Simulation summary

According to HSE, cerium replacing zirconium in zircon-type ZrSiO$_{4}$ (remark: not checked against measurements) has an emission width at 300 K (hole capture at charge -1) of 0.71 eV.

According to HSE, molybdenum replacing magnesium in CdMg$_{3}$Te$_{4}$ (P-43m) (an ordered alloy) has an emission width at 300 K (electron capture at charge +1) of 0.33 eV.

According to DD-RSH-CAM, tungsten replacing zinc in Zn$_{3}$MgSe$_{4}$ (P-43m) (an ordered alloy) has an emission width at 300 K (electron capture at charge +2) of 0.36 eV.

According to HSE, phosphorus replacing selenium in Zn$_{7}$MgSe$_{8}$ (F-43m) (an ordered alloy, on the 16e site with 3 Zn + 1 Mg neighbours at a mean 2.47 Å) (remark: a lower state may be missing; not checked against measurements) has an emission width at 300 K (electron capture at charge 0) of 0.37 eV.